Simulation summary

Q: What does PBEsol give for PbFeZr2O6 (P4/mmm)?
A: The density of electronic states g(E) within roughly 0.2 eV on either side of the Fermi level is 0.386 states/eV per atom, the degree of spin polarisation around EF is -100 % and the maximum local spin moment is 3.634 Bohr magnetons.

Q: What does SevenNet-0 (machine-learned potential) give for Ca2In3As3 (P4mm)?
A: The formation energy from the elements is -0.41 eV per atom.

Task: estimate the HSE06@PBE result for an ultrathin sheet of Pt3SeS5 (+2.25% in-plane biaxial strain) (remark: doubtful).
Answer: IP 6.84 eV

Q: What does PBEsol give for HfZrS4 (P2/m) ((100) in-plane biaxial strain of +2%, no out-of-plane cell relaxation) (remark: doubtful)?
A: The electron band mass is 0.63 m0.

Task: estimate the rev-vdW-DF2 result for KAsO2 (R-3m).
Answer: calculated minimum direct band gap 1.794 eV

Q: What does PBE give for Al2CS (R3m) (biaxially strained by -1.2% in the (0001) plane) (remark: without LO-TO splitting)?
A: The highest Γ-point phonon frequency is 721 1/cm.

Q: What does HSE06@PBE give for In2AlGaO6 (R3) (biaxially strained by -1.2% in the (0001) plane)?
A: The calculated minimum direct band gap is 3.721 eV.

Q: What does LDA give for InGa2AlO6 (R3) (-0.75% axial strain in the [1-100] direction) (remark: doubtful)?
A: The direction-averaged hole mass mh (harmonic mean) is 1.657 m0.

Q: What does MACE-MPA-0 (machine-learned potential) give for TiSiC2 (P63mc)?
A: The modulus of rigidity (Hill average) is 56.95 GPa, the Young's modulus (Voigt–Reuss–Hill average) is 149.9 GPa, the elastic tensor component C11 is 293.1 GPa, the elastic tensor component C12 is 134.8 GPa, the elastic tensor component C13 is 113.8 GPa and the elastic tensor component C33 is 113.3 GPa.

Q: What does PBE give for SrPbZr2O6 (Pmm2) (biaxially strained by -1.6% in the (010) plane) (remark: doubtful)?
A: The electron band mass is 1.21 m0.

Q: What does PBEsol give for hexagonal La2O3 (biaxially strained by -4.5% in the (11-20) plane)?
A: The static εr is 24.3.
When unstrained La2O3 (hexagonal, P-3m1) is measured, the static permittivity is 30.

Q: What does PBE give for Ta2O5 (C2/m)?
A: The electron band mass is 0.45 m0.